## amorphous In-Zn oxide (In:Zn = 2:1), Zn atom (bonded to 4 O; 4.00 Å from the defect) at an O vacancy (charge 0; the missing O was bonded to 4 In; nearest metals In at 1.4 Å, In at 2.0 Å, In at 2.4 Å, In at 2.8 Å and Zn at 3.7 Å)
LAK on r2SCAN geometries results
remark: such values missed their lab check; a learned potential made the glass
quadrupole coupling C_Q of ⁶⁷Zn: 22.0 MHz

## amorphous InGaZnO_x (In/Ga/Zn molar ratio 3/1/1), O atom (bonded to 3 In and 1 Ga; 3.95 Å from the defect) at interstitial H (charge -1; as a hydroxyl; nearest metals In at 2.7 Å, In at 2.7 Å, In at 2.7 Å, In at 2.8 Å and Ga at 3.1 Å)
HSE06 on r2SCAN geometries results
remark: such values missed their lab check; a learned potential made the glass; metals trap two of the electrons, and in HSE06 such forms are almost never as stable as charge +1; includes a lasting rearrangement of the glass
quadrupole coupling C_Q of ¹⁷O: 3.08 MHz

## initially clean Si(100)-p(2×2) (asymmetric dimers) with 6.8 HBr/nm² added, recoil ejection of SiBr3(SiH) from the surface, SiBr$_3$(SiH) with 2 Si-Si bonds to the surface given 7.341 eV of translational energy straight out along the normal, its Si starting 3.10 Å under the highest atom, single run in a 1.18 nm² cell at 0 K
r2SCAN molecular dynamics results
gain in potential energy (at 24.99 fs): 0.63 eV
gain in potential energy (at 49.19 fs): 1.60 eV
gain in potential energy (at 79.99 fs): 3.13 eV
gain in potential energy (at 115.19 fs): 4.79 eV
gain in potential energy (at 172.39 fs): 6.17 eV
gain in potential energy (at 293.39 fs): 5.53 eV

## Br adsorbed on clean Ir(100), coverage 10.2 nm⁻², 1.18 nm² slab cell
r2SCAN+rVV10 results
remark: this method missed its lab check on level shifts
work function: 5.37 eV
change in work function from the unmodified surface: -0.37 eV